Simulation summary

Formula	System	Functional	Remark	Hydrogen/deuterium diffusion coefficient ratio, DH/DD, at 100 °C	Hydrogen/deuterium diffusion coefficient ratio, DH/DD, at 200 °C
interstitial H in a non-crystalline In-Ga-Zn mixed oxide (In:Ga:Zn = 3:2:1 by moles of metal)	independent structural model 5 with 174 atoms	r²SCAN + transition-state theory	a learned potential made the glass; not checked against measurements	3.5	2.5